Calculated properties

## reaction AlCpI2* → AlCpI* + I* on Al-terminated Al3Ti(110)
r²SCAN+rVV10//rev-vdW-DF2 results
remark: the same calculation in rev-vdW-DF2 missed its lab check; no saddle was found on the path; the top lies below the separated reactants or products
peak energy of the proposed reaction pathway with respect to the adsorbed reactant: 0.00 eV
top of the proposed energy profile, with the gas-phase reactant as the zero of energy: -2.35 eV

## polar orthorhombic (Pca21) ZrO2 with Gd on 6.25% of the cation sites and Nb on 6.25% of the cation sites, no applied stress, random alloy modelled by one Zr28Gd2Nb2O64 SQS, single-domain, axis convention: 1 the longest axis, 3 parallel to P on the fluorite-referenced branch
r²SCAN+rVV10 results
remark: not checked against measurements
piezoelectric coefficient d33: -3.1 pm/V
piezoelectric coefficient d31: -3.3 pm/V
piezoelectric coefficient d32: -3.2 pm/V
piezoelectric coefficient d15: -3.2 pm/V
piezoelectric coefficient d24: 9.6 pm/V
effective piezoelectric coefficient d33,f of a clamped film along c: -5.12 pm/V

## freestanding (100)-oriented Hf0.5Zr0.5O2 thin film 6 cation layers thick, cut from the ferroelectric orthorhombic Pca2_1 phase, polar c axis, layer-by-layer Hf/Zr ordering, 1 adsorbed HF per face per 26 Å² surface unit cell
one-shot HSE06 on r²SCAN+rVV10 orbitals and geometries results
remark: not checked against measurements; sensitive to the arrangement of H; the k-mesh can miss a band edge
Eea relative to the bulk conduction-band edge (positively polarised face): 2.95 eV
E_vac − E_CBM(bulk) at the negative polar face: 3.17 eV

## H-covered Si(001)-2×1, with its top layer of Ge, reaction H* + H* → H2(g) (recombinative desorption) at the two atoms of one dimer (Ge-H and Ge-H), 2.36 nm² supercell
ωB97M-V//r²SCAN+rVV10 with a CCSD(T) cluster correction results
remark: r2SCAN+rVV10 missed its lab check on barriers
E_act: 2.55 eV
Ea,rev (from adsorbed products): 1.02 eV

## silicon (Si), complex formed by a vacancy and a substitutional Sb dopant, μ_tot(q = +1) = 0 μB, μ_tot(q = 0) = 1 μB
HISS results
remark: the spin is unsure
ΔQ in the one-dimensional configuration coordinate diagram (+1/0): 1.71 amu^½ Å
largest shift in atomic position between the relaxed +1 and 0 charge states: 0.23 Å

## In2PdLa in Cmcm, geometry optimized at the r²SCAN level, axis convention a < c < b
PBEsol + Boltzmann transport with a constant mean free path results
remark: the same calculation in r2SCAN missed its lab check
single-band carrier concentration at 295 K from the absolute value of the mean RH: 5.12 ×10²² cm⁻³
carrier Hall mobility normalised to a mean free path of 1 nm at 295 K: 0.715 cm² V⁻¹ s⁻¹

## clean Ge(100)-p(2×2) with buckled dimers, etch step (*Ge)2(*GeCl)GeCl → the surface without it + GeCl2(g) (GeCl2 leaving, with its neighbour's Cl; once the site has reacted with 1 Cl2), 1.28 nm² supercell
rev-vdW-DF2//r²SCAN+rVV10 results
remark: r2SCAN+rVV10 missed its lab check on desorption; for the first to leave a perfect terrace; other bonds change too
ΔEr for forming the separated products: 2.98 eV
E_des of the gaseous product: 1.35 eV

## interstitial H2O (molecular or as 2 OH) in a-In-Ga-Zn-O with In:Ga:Zn = 1:1:4, charge 0, as two hydroxyls, with O bonded to Zn at 2.06 Å, Zn at 2.07 Å, Zn at 2.14 Å, and O bonded to Ga at 2.02 Å, Zn at 2.03 Å, Zn at 2.24 Å
DFT (r2SCAN) results
remark: a learned potential made the glass
highest harmonic LVM wavenumber of the defect in a rigid host: 3519 1/cm
average partial charge of that oxygen from Bader analysis: -1.29 e

## polar o-phase of Hf0.5Zr0.5O2 (Pca2_1) with Si substituting 3.12% of the cations and 1.56% of the O sites left vacant without charge compensation, zero external stress, single Zr16Hf15SiO63 SQS cell, concerted ferroelectric switching via tetragonal geometry
r²SCAN+rVV10 results
average volume per cation in the transition-state structure: 33.64 Å3
calculated bandgap (at the transition state): 2.94 eV

## extra Mo atom in organosilicate glass (SiCOH) with one methyl group to three Si, charge +1 e, most stable site in each amorphous cell, cell-averaged
DFT (r2SCAN) results
remark: this method missed its lab check; the glass is a bond-switching model
separation of the molybdenum atom from its closest neighbor: 2.24 Å

## clean β-Ga2O3(010) surface, C atom (in C2H3O2; bonded to 3 H and C) of reacted acetic acid (split into C2H3O2 (on Ga) and H (on O)), adsorbed at an areal density of 0.73/nm²
r²SCAN ΔSCF on r²SCAN+rVV10 geometries results
remark: not checked against measurements; the surface is metastable, as it has a lower form; other products may be lower
C 1s binding energy minus that of C bonded to 3 H and C in gaseous AcOH: 0.02 eV
initial-state contribution to the C 1s core-level shift relative to C bonded to 3 H and C in gas-phase AcOH: 1.05 eV
core-hole screening contribution to the C 1s binding energy shift with respect to C bound to 3 H and another C in gaseous AcOH: -1.03 eV

## In on Sn's site beside a vacancy of S in free-standing monolayer 1T-SnS2
r²SCAN+rVV10 results
remark: not checked against measurements
pair binding energy (positive = bound) for neutral pair from neutral constituents: 1.49 eV

## elementary step Al(C2H5)F* + * → AlF* + C2H5* on Al-terminated RuAl(100)
rev-vdW-DF2 results
remark: this method puts whole depositions too far uphill
ΔEr (each adsorbed species calculated separately): 0.34 eV

## H atom transfer from adsorbed SiH2Cl to the Si-terminated C54-TiSi2(111) surface, leaving SiHCl*
RPBE//rev-vdW-DF2 results
activation energy from the adsorbed reactant: 0.13 eV

## the aqueous half-reaction [RuF(OH)2(H2O)3]⁺ + e⁻ ⇌ [RuF(OH)2(H2O)3]
PBE0-D3(BJ)/SMD//B3LYP-D4 with no outer waters and a literature proton hydration energy results
remark: the same calculation in ωB97M-V/SMD missed its lab check; the method's mean absolute error on like measurements is 0.38 V
E° vs SHE: 0.52 V

## 4H-silicon carbide, Si-site Au, Si(h) site, total magnetization 3 μ_B (q = 0) and 2 μ_B (q = -1)
HSE06 + one-dimensional multiphonon theory results
remark: from an extrapolated curve; other routes probably dominate; such values missed their lab check badly, and real capture can be far faster
direct MPE electron capture cross section at 300 K (initial charge 0): 2.6e-23 cm²
direct MPE electron capture cross section at 150 K (initial charge 0): 1.2e-23 cm²
direct MPE electron capture cross section at 450 K (initial charge 0): 9e-23 cm²
electron capture coefficient Cn at 300 K by direct multiphonon capture, initial charge state 0: 5.1e-16 cm³/s
Ea of the electron capture cross section around 300 K, defect initially in charge state 0: 0.06 eV

## the reaction CHCHCHCHCH* → CHCHCHCCH* + H* on Cu(111)
harmonic transition-state theory on optB88-vdW//rev-vdW-DF2 results
remark: the same calculation in rev-vdW-DF2 missed its lab check on barriers; the barrier may be too low, as DFT didn't follow the whole path
base-10 logarithm of the forward reaction rate constant in s⁻¹ at 200 °C: 1.1
base-10 logarithm of the forward reaction rate constant in s⁻¹ at 300 °C: 3.3
base-10 logarithm of the forward reaction rate constant in s⁻¹ at 400 °C: 4.9
log10 of the reverse rate constant in s⁻¹ at 300 °C, per site at unit coverages: 5.7

## bare molybdenum(110), reaction MoO2Cl2 → MoO2Cl* + Cl* at a full inhibitor layer of acetic acid (bound by AcOH → C2H3O* + O* + ½ H2; 3.9 per nm²), less one molecule per cell,, surface cell area 1.54 nm²
r²SCAN+rVV10 results
remark: not checked against measurements
transition-state energy referenced to the reactants at infinite separation: -2.52 eV
activation barrier from the adsorbed state: 0.14 eV
ΔE, separated reactants → adsorbed products: -3.21 eV

## tetragonal (P42/nmc) ZrO2 with Al on 12.5% of the cation sites and Mo on 6.25% of the cation sites, stress-free, one quasi-random Zr26Al4Mo2O64 cell
DFT-LDA results
remark: not checked against measurements; the tetragonal cell is distorted, and is tetragonal only on average
pseudocubic short-axis length: 4.992 Å
intermediate pseudocubic lattice constant: 5.005 Å
largest of the three pseudocubic cell lengths: 5.147 Å

## perovskite BaTiO3 with 5 Ca for Ba in 8 formula units, one quasi-random cell, stress-free
DFT-LDA results
remark: not checked against measurements; the perovskite cell's tilts and polarity may come from its cation order
E − 0.375 E(perovskite BaTiO3) − 0.625 E(perovskite CaTiO3): 173.3 meV per formula unit

## SnBa in Cmcm, DFT-r2SCAN optimised structure, c0 < a0 < b0
PBEsol + Boltzmann transport with a constant relaxation time results
remark: the same calculation in r2SCAN missed its lab check on Hall coefficients for a constant mean free path; the mean Hall coefficient's sign depends on the scattering that is assumed; so anisotropic that a polycrystal's value can lie far from the mean
low-field Hall coefficient R0 for H ∥ a at T = 295 K: 2.22 ×10⁻¹⁰ m³/C
weak-field ordinary Hall coefficient at 295 K with the magnetic field along the b axis: 26.3 ×10⁻¹⁰ m³/C
ordinary Hall resistivity per unit field ρH/B at 295 K for weak B along c (negative for electron-like conduction): -12.3 ×10⁻¹⁰ m³/C
ordinary ⟨RH⟩ (295 K, B → 0, orientation average): 5.42 ×10⁻¹⁰ m³/C

## InGaZnO4 (amorphous, low density, 5.53 g/cm³), O atom (neighbours Ga at 1.81 Å (which has 4 O), Zn at 1.95 Å (5 O), In at 2.16 Å (5 O); 3.08 Å from the defect) at an O vacancy holding one H (charge +1; as H on metal; the missing O was bonded to 2 In, 1 Ga and 1 Zn; nearest metals Ga at 1.8 Å, In at 2.2 Å, In at 2.6 Å, Zn at 3.6 Å and Zn at 3.7 Å)
HSE06 on r²SCAN geometries results
remark: such values missed their lab check; a learned potential made the glass; includes a lasting rearrangement of the glass
¹⁷O quadrupole coupling C_Q (eQV_zz/h): 5.35 MHz
asymmetry parameter of the nuclear quadrupole interaction: 0.78

## bare Cu(111) versus methylated amorphous SiO2 (a model of SiOCH), with 2.8 Si-CH3 and 1.4 OH per nm², initial uptake of bis(ethylcyclopentadienyl)ruthenium after the inhibitor (dimethylamino)dimethyl(3,3,3-trifluoropropyl)silane (100 Pa; a layer with a one-molecule gap in each cell wherever it stays, which leaves SiOCH with none), precursor at 10 Pa
transition-state theory on r²SCAN+rVV10 (no better than guessing on published processes) results
remark: this method missed its lab check on sticking probabilities; first steps on ideal surfaces, not a film's selectivity; one patch of a glass that a learned potential made; the limits are for a further step that takes 1 s or no time; the slab may have a lower form; this approach missed its lab check on selectivity; uptake on Cu(111) may be too high; uptake on SiOCH may be too high
lower bound on log10(r_uptake on Cu(111) / r_uptake on SiOCH) at 150 °C: 16.4
upper end of the range of log10(rate on Cu(111) / rate on SiOCH) for uptake at 150 °C: 22.8

## bare TiN(100) surface, surface Ti atom (bonded to 5 N, and to N of the adsorbate; 0.1 Å below the adsorbate-free surface's top heavy atom) beside intact adsorbed SiMe3(NMe2), adsorbed at an areal density of 0.86/nm²
RPBE ΔSCF on r²SCAN+rVV10 geometries results
remark: its lab check passed, but had no case like this; its calibration, in a metal, may not carry over
Fermi-referenced Ti 2p3/2 XPS binding energy calibrated to a single measured peak: 454.89 eV